Q: What does r2SCAN give for tetragonal MnNi$_{3}$ in No. 139?
A: The shear modulus of elasticity is 96.7 GPa, the Young's modulus is 248 GPa, the Poisson ratio is 0.28, the mass density is 8.56 g/cm^3, the bulk modulus (K) is 189 GPa and the A$_{U}$ is 1.3.

Task: estimate the r2SCAN+rVV10 result for tetragonal SnSe$_{2}$ in No. 122.
Answer: zz component of the Sn electric-field-gradient tensor in its principal axis system 1.40 ×10²¹ V/m², EFG asymmetry parameter η at the Sn site 0.00, zz component of the Se electric-field-gradient tensor in its principal axis system -39.8 ×10²¹ V/m² and EFG asymmetry parameter η at the Se site 0.35

Q: What does r2SCAN give for rhombohedral BaAg$_{6}$F$_{12}$ in No. 166?
A: The shear modulus of elasticity is 16.7 GPa, the Young's modulus is 46.1 GPa, the Poisson ratio is 0.38, the mass density is 6.07 g/cm^3, the bulk modulus (K) is 49.3 GPa and the A$_{U}$ is 5.2.

Task: estimate the r2SCAN result for monoclinic Ta$_{5}$Ru$_{6}$Sn in No. 10.
Answer: maximum ρλ over the transport axes 28.3 ×10⁻¹⁶ Ω m²